r2SCAN run on Co5Ga3 (Cmmm) finished: shear modulus = 90.0 GPa, Young's modulus = 234 GPa, Poisson ratio = 0.30, density = 9.03 g/cm³, hydrostatic bulk modulus = 192 GPa, universal anisotropy index = 1.1
r2SCAN run on La3Co2In4 (P-6) finished: shear modulus = 30.7 GPa, Young's modulus = 78.9 GPa, Poisson ratio = 0.29, density = 7.41 g/cm³, hydrostatic bulk modulus = 61.8 GPa, universal anisotropy index = 1.6
r2SCAN run on AgInHfS4 (Imma) finished: shear modulus = 22.8 GPa, Young's modulus = 61.9 GPa, Poisson ratio = 0.36, density = 5.59 g/cm³, hydrostatic bulk modulus = 73.2 GPa, universal anisotropy index = 1.2
r2SCAN+rVV10 run on SnGe3S4 (Pm) finished: shear modulus = 23.3 GPa, Young's modulus = 56.0 GPa, Poisson ratio = 0.20, density = 4.40 g/cm³, hydrostatic bulk modulus = 27.4 GPa, universal anisotropy index = 1.5
r2SCAN run on Ti2Fe2Ni2GaAl (P-4m2) finished: shear modulus = 93.2 GPa, Young's modulus = 236 GPa, Poisson ratio = 0.26, density = 7.00 g/cm³, hydrostatic bulk modulus = 166 GPa, universal anisotropy index = 0.38
r2SCAN run on BaMg3Al2 (C2/m) finished: shear modulus = 21.6 GPa, Young's modulus = 54.4 GPa, Poisson ratio = 0.26, density = 2.70 g/cm³, hydrostatic bulk modulus = 37.2 GPa, universal anisotropy index = 1.1
r2SCAN run on Sc4Ir2Al (R-3m) finished: shear modulus = 36.5 GPa, Young's modulus = 99.4 GPa, Poisson ratio = 0.36, density = 7.30 g/cm³, hydrostatic bulk modulus = 119 GPa, universal anisotropy index = 0.49
r2SCAN run on NbMnFeAl (F-43m) finished: shear modulus = 66.8 GPa, Young's modulus = 174 GPa, Poisson ratio = 0.30, density = 6.60 g/cm³, hydrostatic bulk modulus = 144 GPa, universal anisotropy index = 1.8
r2SCAN+rVV10 run on P2Se7 (P-1) finished: shear modulus = 8.9 GPa, Young's modulus = 22.3 GPa, Poisson ratio = 0.24, density = 4.17 g/cm³, hydrostatic bulk modulus = 12.8 GPa, universal anisotropy index = 2.7
r2SCAN run on La5Si3N (I4/mcm) finished: shear modulus = 29.2 GPa, Young's modulus = 74.2 GPa, Poisson ratio = 0.27, density = 5.52 g/cm³, hydrostatic bulk modulus = 54.5 GPa, universal anisotropy index = 0.24
r2SCAN run on CaSn2O2(PO4)2 (Fddd) finished: shear modulus = 61.6 GPa, Young's modulus = 159 GPa, Poisson ratio = 0.29, density = 4.56 g/cm³, hydrostatic bulk modulus = 124 GPa, universal anisotropy index = 0.27
r2SCAN run on TaZn2Ga4 (I4/mmm) finished: shear modulus = 64.9 GPa, Young's modulus = 162 GPa, Poisson ratio = 0.25, density = 8.38 g/cm³, hydrostatic bulk modulus = 107 GPa, universal anisotropy index = 0.16
r2SCAN+rVV10 run on Bi4Te5Se (C2/m) finished: shear modulus = 18.1 GPa, Young's modulus = 45.5 GPa, Poisson ratio = 0.25, density = 7.37 g/cm³, hydrostatic bulk modulus = 29.4 GPa, universal anisotropy index = 0.97
r2SCAN run on TiVMo6 (P4/mmm) finished: shear modulus = 93.3 GPa, Young's modulus = 248 GPa, Poisson ratio = 0.33, density = 9.17 g/cm³, hydrostatic bulk modulus = 243 GPa, universal anisotropy index = 0.46
r2SCAN run on CaAl3 (P63/mmc) finished: shear modulus = 37.1 GPa, Young's modulus = 93.2 GPa, Poisson ratio = 0.26, density = 2.47 g/cm³, hydrostatic bulk modulus = 63.4 GPa, universal anisotropy index = 0.03
r2SCAN run on Ca2Pt3AuZn4 (P-4m2) finished: shear modulus = 25.9 GPa, Young's modulus = 71.7 GPa, Poisson ratio = 0.39, density = 10.1 g/cm³, hydrostatic bulk modulus = 102 GPa, universal anisotropy index = 0.29
r2SCAN run on Ga9As8N (P31m) finished: shear modulus = 50.0 GPa, Young's modulus = 124 GPa, Poisson ratio = 0.24, density = 5.40 g/cm³, hydrostatic bulk modulus = 78.2 GPa, universal anisotropy index = 0.47
r2SCAN run on Ca3MgAl8 (R3m) finished: shear modulus = 36.9 GPa, Young's modulus = 92.3 GPa, Poisson ratio = 0.25, density = 2.43 g/cm³, hydrostatic bulk modulus = 62.1 GPa, universal anisotropy index = 0.04
r2SCAN run on Pd2Pt3Cu3 (C2/m) finished: shear modulus = 60.4 GPa, Young's modulus = 165 GPa, Poisson ratio = 0.37, density = 14.7 g/cm³, hydrostatic bulk modulus = 203 GPa, universal anisotropy index = 1.1
r2SCAN+rVV10 run on AgCuIn2Te4 (I-42m) finished: shear modulus = 17.3 GPa, Young's modulus = 46.4 GPa, Poisson ratio = 0.34, density = 6.00 g/cm³, hydrostatic bulk modulus = 48.8 GPa, universal anisotropy index = 0.92
r2SCAN+U run on Ba3MnSn2O9 (P-3m1) finished: shear modulus = 107 GPa, Young's modulus = 262 GPa, Poisson ratio = 0.23, density = 7.04 g/cm³, hydrostatic bulk modulus = 160 GPa, universal anisotropy index = 0.02
r2SCAN run on NaMg3AlMo5O20 (P-1) finished: shear modulus = 34.4 GPa, Young's modulus = 88.6 GPa, Poisson ratio = 0.29, density = 3.75 g/cm³, hydrostatic bulk modulus = 67.9 GPa, universal anisotropy index = 0.79
r2SCAN run on Ag2MnTi2S6 (P-31m) finished: shear modulus = 18.1 GPa, Young's modulus = 49.6 GPa, Poisson ratio = 0.37, density = 4.41 g/cm³, hydrostatic bulk modulus = 60.9 GPa, universal anisotropy index = 3.7
r2SCAN run on Cr3SnN (P-4m2) finished: shear modulus = 45.4 GPa, Young's modulus = 120 GPa, Poisson ratio = 0.33, density = 6.92 g/cm³, hydrostatic bulk modulus = 116 GPa, universal anisotropy index = 0.60